Calculated properties

When tetragonal AsLiN2 (space group I-42d, #122) is calculated with HSE06 (remark: without LO-TO splitting), the highest optical phonon frequency at Γ is 886 cm^-1.
When tetragonal Cd2SiSnSr (space group I4mm, #107) is calculated with r²SCAN (remark: without LO-TO splitting), the highest optical phonon frequency at Γ is 305 cm^-1.
When monoclinic ordered In0.25Ga0.75P0.75Sb0.25 (space group Pm, #6) (+4.5% shear strain between [010] and [100]) is calculated with BEEF-vdW (remark: without LO-TO splitting), the highest optical phonon frequency at Γ is 326 cm^-1.
When ScGeSbTe4 (space group R3m) (-1.5% biaxial strain in the (0001) plane) is calculated with r²SCAN+rVV10 (remark: without LO-TO splitting), the highest optical phonon frequency at Γ is 254 cm^-1.
We ran PBEsol on rhombohedral Ge3Si11 (space group R3m, #160) (remark: without LO-TO splitting) and found that its highest optical phonon frequency at Γ is 495 cm^-1.
When tetragonal Cd2PbS2Te (space group I-4m2, #119) (on the lattice of Cd2HgS2Te) is calculated with SevenNet-l3i5 (machine-learned potential) (remark: without LO-TO splitting), the highest optical phonon frequency at Γ is 264 cm^-1.
When monoclinic Ag2HfHgSTe3 (space group Cm, #8) is calculated with PBEsol (remark: without LO-TO splitting), the highest optical phonon frequency at Γ is 353 cm^-1.
We ran PBEsol on tetragonal KLiNaS4V (space group I-4, #82) (on the lattice of KNaLiVSe4) (remark: without LO-TO splitting) and found that its highest optical phonon frequency at Γ is 450 cm^-1.
When tetragonal Ag3BaGe (space group I4mm, #107) is calculated with HISS (remark: without LO-TO splitting), the highest optical phonon frequency at Γ is 194 cm^-1.
We ran HSE06 on tetragonal AgCd2InS4 (space group I-42m, #121) (-3% biaxial strain in the (001) plane) (remark: without LO-TO splitting) and found that its highest optical phonon frequency at Γ is 325 cm^-1.
We ran PBEsol on cubic Ba2FeLuO6 (space group Fm-3m, #225) (remark: not the ground state; without LO-TO splitting) and found that its highest optical phonon frequency at Γ is 711 cm^-1.
When tetragonal ordered CuIn0.5Ga0.5 (space group P4/mmm, #123) (on the lattice of Ir2InGa) is calculated with r²SCAN (remark: without LO-TO splitting), the highest optical phonon frequency at Γ is 167 cm^-1.
We ran EAM (force field) on tetragonal NiTa (space group P4/nmm, #129) (+0.75% biaxial strain in the (001) plane) (remark: without LO-TO splitting) and found that its highest optical phonon frequency at Γ is 229 cm^-1.
We ran HSE06 on orthorhombic ordered Sn1.5Si1.5Pb (space group Amm2, #38) (at 1 GPa) (remark: without LO-TO splitting) and found that its highest optical phonon frequency at Γ is 407 cm^-1.
We ran PET-OMat-S (machine-learned potential) on MgSe2 (space group R-3m) (+3.6% biaxial strain in the (0001) plane, other dimensions held) (remark: without LO-TO splitting) and found that its highest optical phonon frequency at Γ is 254 cm^-1.
We ran PBEsol on rhombohedral CdO6SnZn3 (space group R3m, #160) (remark: without LO-TO splitting) and found that its highest optical phonon frequency at Γ is 595 cm^-1.
We ran PBEsol on rhombohedral Rb3SeTaTe3 (space group R3m, #160) (on the lattice of K3TaSeTe3) (remark: without LO-TO splitting) and found that its highest optical phonon frequency at Γ is 281 cm^-1.
When monoclinic NiTa5 (space group C2/m, #12) is calculated with PBEsol (remark: without LO-TO splitting), the highest optical phonon frequency at Γ is 187 cm^-1.
When hexagonal AlSnY (space group P-6m2, #187) is calculated with HSE06 (remark: without LO-TO splitting), the highest optical phonon frequency at Γ is 332 cm^-1.
When tetragonal Au3Ni (space group P4/mmm, #123) (-4.5% biaxial strain in the (001) plane, other dimensions held) is calculated with r²SCAN (remark: without LO-TO splitting), the highest optical phonon frequency at Γ is 258 cm^-1.
When tetragonal MgRb2Sb2Sr (space group P-4m2, #115) is calculated with PET-OMAD-S (machine-learned potential) (remark: without LO-TO splitting), the highest optical phonon frequency at Γ is 184 cm^-1.
We ran PBEsol on BeSeO4 (space group I-4) (remark: without LO-TO splitting) and found that its highest optical phonon frequency at Γ is 866 cm^-1.
When monoclinic Br5K2P (space group C2, #5) is calculated with r²SCAN (remark: without LO-TO splitting), the highest optical phonon frequency at Γ is 344 cm^-1.
We ran r²SCAN on C16 Zr2Ni (space group I4/mcm) (+1.5% uniaxial strain along [110]) (remark: without LO-TO splitting) and found that its highest optical phonon frequency at Γ is 208 cm^-1.